| Compound | Case | Method | Remark | Result |
|---|---|---|---|---|
| TiN(100) (clean surface) | reaction CF3C2H4SH → C3H4F3S* + H* (by S-H scission, with the H going to the surface's N), 1.16 nm² slab cell, gas phase at 10 Pa | transition-state theory on r2SCAN+rVV10 | this method missed its lab check on sticking probabilities; with estimated vibrations | log10 of the prefactor of the reaction from the adsorbed state in s⁻¹ (250 °C) 13.2; log10 of the rate constant of the reaction from the adsorbed state in s⁻¹ (250 °C) 12.7 |
| amorphous Si3N4 surface with 4.3 NH2 nm⁻² and 4.3 NH nm⁻² | reaction N-H* + HfCp(NMe2)3 → N-Hf(C5H5)(NMe2)2* + HNMe2 (HfCp(NMe2)3 = (cyclopentadienyl)tris(dimethylamido)hafnium) at a full inhibitor layer of pivalic acid (bound by tBuCOOH + NH2* → C5H9O2* + NH3; 3.4 per nm²), 1.16 nm² slab cell, gas phase at 10 Pa | transition-state theory on r2SCAN+rVV10 | not checked against measurements; from a constrained structure, not a true saddle; its edge-sharing tetrahedra may be unusually reactive; one patch of a glass that a learned potential made; the slab has a lower form; with estimated vibrations | log10 of the prefactor of the reaction from the adsorbed state in s⁻¹ (250 °C) 11.0; log10 of the rate constant of the reaction from the adsorbed state in s⁻¹ (250 °C) -86.7 |
| clean Ru(0001) | reaction Ru(dmbd)(CO)3 → Ru(dmbd)(CO)2* + CO* (Ru(dmbd)(CO)3 = tricarbonyl(2,3-dimethylbutadiene)ruthenium) at a full inhibitor layer of acetic acid (bound by AcOH → C2H3O2* + ½ H2; 7.6 per nm²), less one molecule per cell,, 1.57 nm² slab cell, gas phase at 10 Pa | transition-state theory on r2SCAN+rVV10 | not checked against measurements; a higher saddle may lie on the way; from a constrained structure, not a true saddle; the inhibitors move aside, over an unknown barrier; with estimated vibrations | log10 of the prefactor of the reaction from the adsorbed state in s⁻¹ (250 °C) 11.7; log10 of the rate constant of the reaction from the adsorbed state in s⁻¹ (250 °C) -6.2 |
| amorphous SiO2 with 4.1 OH/nm² | reaction O-H* + MoOCl4 → O-MoOCl3* + HCl at a full inhibitor layer of butylphosphonic acid (bound by BuPO3H2 + OH* → PC4H10O3* + H2O; 3.4 per nm²), less one molecule per cell,, 1.45 nm² slab cell, gas phase at 10 Pa | transition-state theory on r2SCAN+rVV10 | not checked against measurements; one patch of a glass that a learned potential made; the slab has a lower form; with estimated vibrations | log10 of the prefactor of the reaction from the adsorbed state in s⁻¹ (400 °C) 13.2; log10 of the rate constant of the reaction from the adsorbed state in s⁻¹ (400 °C) -2.6 |
| O-Ru(CO)3(tmm·H)* on amorphous Ta2O5 (4.7 OH nm⁻²) formed by chemisorption of Ru(tmm)(CO)3 at a surface O-H site | reaction Ru(CO)3(tmm·H)* + H2 → Ru(CO)2(tmm·H)(H2)* + CO, 1.27 nm² slab cell, gas phase at 10 Pa | transition-state theory on r2SCAN+rVV10 | not checked against measurements; a lower path may exist; one patch of a glass that a learned potential made; the slab has a lower form; with estimated vibrations | log10 of the prefactor of the reaction from the adsorbed state in s⁻¹ (250 °C) 11.3; log10 of the rate constant of the reaction from the adsorbed state in s⁻¹ (250 °C) -1.9 |
| model ruthenium native oxide, disordered RuO2 on Ru(0001), OH density 3.8 per nm² | reaction O-H* + Ru(EtCp)2 → O-Ru(EtCp)* + EtCpH (Ru(EtCp)2 = bis(ethylcyclopentadienyl)ruthenium) at a full inhibitor layer of (dimethylamino)trimethylsilane (bound by SiMe3(NMe2) + H* → SiC3H9* + C2H7N; 2.5 per nm²), less one molecule per cell,, 1.57 nm² slab cell, gas phase at 10 Pa | transition-state theory on r2SCAN+rVV10 | not checked against measurements; an unconfirmed saddle; its electronic state is in doubt; one patch of a glass that a learned potential made; with estimated vibrations | log10 of the prefactor of the reaction from the adsorbed state in s⁻¹ (250 °C) 12.6; log10 of the rate constant of the reaction from the adsorbed state in s⁻¹ (250 °C) -11.5 |
| bare Mo(110) | reaction Mo(PhEt)2 → Mo(PhEt)* + PhEt* (Mo(PhEt)2 = bis(ethylbenzene)molybdenum) at a full inhibitor layer of butanal (bound by butanal → C4H7O* + ½ H2; 5.9 per nm²), 1.54 nm² cell, gas at 10 Pa | transition-state theory on r2SCAN+rVV10 | not checked against measurements; a surface atom is drawn up, over an unknown barrier; from a constrained structure, not a true saddle; with estimated vibrations | log10 of the prefactor of the reaction from the adsorbed state in s⁻¹ (250 °C) 13.7; log10 of the rate constant of the reaction from the adsorbed state in s⁻¹ (250 °C) -67.6 |
| clean Cu(111) | reaction Hf(MeCp)2Me(OMe) → Hf(MeCp)2(OMe)* + Me* (Hf(MeCp)2Me(OMe) = methoxo(methyl)bis(methylcyclopentadienyl)hafnium) at a full inhibitor layer of acetic acid (bound by AcOH → C2H3O2* + ½ H2; 6.7 per nm²), less one molecule per cell,, 1.48 nm² slab cell, gas phase at 10 Pa | transition-state theory on r2SCAN+rVV10 | not checked against measurements; an unconfirmed saddle; the inhibitors move aside, over an unknown barrier; with estimated vibrations | log10 of the prefactor of the reaction from the adsorbed state in s⁻¹ (250 °C) 11.6; log10 of the rate constant of the reaction from the adsorbed state in s⁻¹ (250 °C) -2.3 |
| amorphous Al2O3 with 7.2 OH/nm² | reaction Mo(CO)6 → Mo(CO)5* + CO at a full inhibitor layer of butylphosphonic acid (bound by BuPO3H2 + OH* → PC4H10O3* + H2O; 5.4 per nm²), less one molecule per cell,, 1.11 nm² slab cell, gas phase at 10 Pa | transition-state theory on r2SCAN+rVV10 | not checked against measurements; from a constrained structure, not a true saddle; one patch of a glass that a learned potential made; the reference layer relaxed to a lower form; the slab has a lower form; with estimated vibrations | log10 of the prefactor of the reaction from the adsorbed state in s⁻¹ (250 °C) 12.3; log10 of the rate constant of the reaction from the adsorbed state in s⁻¹ (250 °C) -34.1 |
| hydroxylated m-ZrO2(-111) with 4.5 bridging OH/nm² | reaction O-H* + Ru(PhEt)(Et-chd) → O-Ru(Et-chd)(PhEt·H)* (Ru(PhEt)(Et-chd) = (1-ethyl-1,4-cyclohexadiene)(ethylbenzene)ruthenium), 1.33 nm² slab cell, gas phase at 10 Pa | transition-state theory on r2SCAN+rVV10 | this method missed its lab check on sticking probabilities; a higher saddle may lie on the way; a lower path may exist; with estimated vibrations | log10 of the prefactor of the reaction from the adsorbed state in s⁻¹ (250 °C) 12.2; log10 of the rate constant of the reaction from the adsorbed state in s⁻¹ (250 °C) -8.6 |
| Cu2O(100) with 5.6 bridging OH per nm² (a model of copper's native oxide) | reaction [C2H3O2]* + Hf(NMe2)4 → NMe2* + [C2H3O2]Hf(NMe2)3* (Hf(NMe2)4 = tetrakis(dimethylamido)hafnium) at a full inhibitor layer of acetic acid (bound by AcOH + OH* → C2H3O2* + H2O; 5.6 per nm²), less one molecule per cell,, 1.43 nm² cell, gas at 10 Pa | transition-state theory on r2SCAN+rVV10 | not checked against measurements; from a constrained structure, not a true saddle; the top lies beyond the product, and no barrier on the way was located; with estimated vibrations | log10 of the prefactor of the reaction from the adsorbed state in s⁻¹ (250 °C) 13.1 |
| Si(100)-(2×1), with one H on each dimer atom | reaction Si-H* + EtOH → Si-OEt* + H2 (EtOH = ethanol), 1.18 nm² cell, gas at 10 Pa | transition-state theory on r2SCAN+rVV10 | this method missed its lab check on sticking probabilities; with estimated vibrations | log10 of the prefactor of the reaction from the adsorbed state in s⁻¹ (250 °C) 11.7; log10 of the rate constant of the reaction from the adsorbed state in s⁻¹ (250 °C) -0.7 |